First-principles data

Sc4Sb2O in I4/mmm was studied in DFT-r2SCAN, where its plasma energy equals 2.65 eV, its RMS Fermi velocity equals 3.20 ×10⁵ m/s, its bulk resistivity × electron mean free path equals 23.3 ×10⁻¹⁶ Ω m², its lowest Drude plasma frequency equals 1.96 eV, its maximum plasma frequency equals 2.94 eV and its resistivity × MFP along the best axis equals 19.6 ×10⁻¹⁶ Ω m².
Ga<sub>6</sub>Cr<sub>2</sub>Ti<sub>3</sub> in Pmmn was studied in DFT-r2SCAN, where its plasma energy equals 1.77 eV, its RMS Fermi velocity equals 1.63 ×10⁵ m/s, its bulk resistivity × electron mean free path equals 27.8 ×10⁻¹⁶ Ω m², its lowest Drude plasma frequency equals 1.67 eV, its maximum plasma frequency equals 1.83 eV and its resistivity × MFP along the best axis equals 25.5 ×10⁻¹⁶ Ω m².
CoLuC<sub>2</sub> in Amm2 was studied in DFT-r2SCAN, where its plasma energy equals 2.61 eV, its RMS Fermi velocity equals 2.73 ×10⁵ m/s, its bulk resistivity × electron mean free path equals 21.3 ×10⁻¹⁶ Ω m², its lowest Drude plasma frequency equals 2.08 eV, its maximum plasma frequency equals 3.24 eV and its resistivity × MFP along the best axis equals 13.7 ×10⁻¹⁶ Ω m².
MgPd2Ag6 in C2/m was studied in DFT-r2SCAN, where its plasma energy equals 6.92 eV, its RMS Fermi velocity equals 10.6 ×10⁵ m/s, its bulk resistivity × electron mean free path equals 11.4 ×10⁻¹⁶ Ω m², its lowest Drude plasma frequency equals 6.68 eV, its maximum plasma frequency equals 7.36 eV and its resistivity × MFP along the best axis equals 10.1 ×10⁻¹⁶ Ω m².
Within DFT-r2SCAN, Sc3Pd12Sn in P4/mmm is found to have a plasma energy of 3.50 eV, an RMS Fermi velocity of 3.64 ×10⁵ m/s, a bulk resistivity × electron mean free path of 17.2 ×10⁻¹⁶ Ω m², a lowest Drude plasma frequency of 2.98 eV, a maximum plasma frequency of 3.74 eV and a resistivity × MFP along the best axis of 16.0 ×10⁻¹⁶ Ω m².
Sn<sub>4</sub>AgCo in C2/c was studied in DFT-r2SCAN, where its plasma energy equals 3.67 eV, its RMS Fermi velocity equals 5.11 ×10⁵ m/s, its bulk resistivity × electron mean free path equals 21.0 ×10⁻¹⁶ Ω m², its lowest Drude plasma frequency equals 3.05 eV, its maximum plasma frequency equals 4.20 eV and its resistivity × MFP along the best axis equals 16.0 ×10⁻¹⁶ Ω m².
AlNi<sub>3</sub>Nb<sub>2</sub> in P6<sub>3</sub>/mmc was studied in DFT-r2SCAN, where its plasma energy equals 3.38 eV, its RMS Fermi velocity equals 2.43 ×10⁵ m/s, its bulk resistivity × electron mean free path equals 11.9 ×10⁻¹⁶ Ω m², its lowest Drude plasma frequency equals 3.24 eV, its maximum plasma frequency equals 3.63 eV and its resistivity × MFP along the best axis equals 10.5 ×10⁻¹⁶ Ω m².
Zn<sub>5</sub>Au<sub>2</sub>Ba<sub>5</sub> in C2/m was studied in DFT-r2SCAN, where its plasma energy equals 2.79 eV, its RMS Fermi velocity equals 3.78 ×10⁵ m/s, its bulk resistivity × electron mean free path equals 26.0 ×10⁻¹⁶ Ω m², its lowest Drude plasma frequency equals 2.40 eV, its maximum plasma frequency equals 3.28 eV and its resistivity × MFP along the best axis equals 19.7 ×10⁻¹⁶ Ω m².
Nb<sub>3</sub>TaCa<sub>3</sub>N<sub>8</sub> in R-3m was studied in DFT-r2SCAN, where its plasma energy equals 3.50 eV, its RMS Fermi velocity equals 4.85 ×10⁵ m/s, its bulk resistivity × electron mean free path equals 20.5 ×10⁻¹⁶ Ω m², its lowest Drude plasma frequency equals 2.68 eV, its maximum plasma frequency equals 3.85 eV and its resistivity × MFP along the best axis equals 17.5 ×10⁻¹⁶ Ω m².
Zn<sub>3</sub>Pd<sub>2</sub>Ca<sub>3</sub> in Cmcm was studied in DFT-r2SCAN, where its plasma energy equals 3.72 eV, its RMS Fermi velocity equals 4.95 ×10⁵ m/s, its bulk resistivity × electron mean free path equals 18.8 ×10⁻¹⁶ Ω m², its lowest Drude plasma frequency equals 2.81 eV, its maximum plasma frequency equals 4.17 eV and its resistivity × MFP along the best axis equals 15.0 ×10⁻¹⁶ Ω m².
In<sub>3</sub>NiSr<sub>3</sub>Ge<sub>2</sub> in P-62m was studied in DFT-r2SCAN, where its plasma energy equals 2.84 eV, its RMS Fermi velocity equals 4.68 ×10⁵ m/s, its bulk resistivity × electron mean free path equals 31.4 ×10⁻¹⁶ Ω m², its lowest Drude plasma frequency equals 2.43 eV, its maximum plasma frequency equals 3.02 eV and its resistivity × MFP along the best axis equals 29.1 ×10⁻¹⁶ Ω m².
high-temperature Ir<sub>2</sub>LaSi<sub>2</sub> was studied in DFT-r2SCAN, where its plasma energy equals 3.93 eV, its RMS Fermi velocity equals 4.44 ×10⁵ m/s, its bulk resistivity × electron mean free path equals 15.2 ×10⁻¹⁶ Ω m², its lowest Drude plasma frequency equals 2.23 eV, its maximum plasma frequency equals 4.55 eV and its resistivity × MFP along the best axis equals 11.9 ×10⁻¹⁶ Ω m².
Ti<sub>8</sub>GeSb<sub>2</sub> in C2/m was studied in DFT-r2SCAN, where its plasma energy equals 1.56 eV, its RMS Fermi velocity equals 1.64 ×10⁵ m/s, its bulk resistivity × electron mean free path equals 36.0 ×10⁻¹⁶ Ω m², its lowest Drude plasma frequency equals 1.42 eV, its maximum plasma frequency equals 1.73 eV and its resistivity × MFP along the best axis equals 27.5 ×10⁻¹⁶ Ω m².
Within DFT-r2SCAN, Ni<sub>2</sub>P (dinickel phosphide) in P-62m is found to have a plasma energy of 3.77 eV, an RMS Fermi velocity of 3.01 ×10⁵ m/s, a bulk resistivity × electron mean free path of 12.3 ×10⁻¹⁶ Ω m², a lowest Drude plasma frequency of 3.53 eV, a maximum plasma frequency of 3.88 eV and a resistivity × MFP along the best axis of 11.8 ×10⁻¹⁶ Ω m².
ZnNiYSi<sub>2</sub> in I-4m2 was studied in DFT-r2SCAN, where its plasma energy equals 4.26 eV, its RMS Fermi velocity equals 7.08 ×10⁵ m/s, its bulk resistivity × electron mean free path equals 19.6 ×10⁻¹⁶ Ω m², its lowest Drude plasma frequency equals 3.79 eV, its maximum plasma frequency equals 4.47 eV and its resistivity × MFP along the best axis equals 18.8 ×10⁻¹⁶ Ω m².
Pt<sub>5</sub>CeSb in P-1 was studied in DFT-r2SCAN, where its plasma energy equals 1.42 eV, its RMS Fermi velocity equals 1.63 ×10⁵ m/s, its bulk resistivity × electron mean free path equals 44.8 ×10⁻¹⁶ Ω m², its lowest Drude plasma frequency equals 1.25 eV, its maximum plasma frequency equals 1.57 eV and its resistivity × MFP along the best axis equals 37.5 ×10⁻¹⁶ Ω m².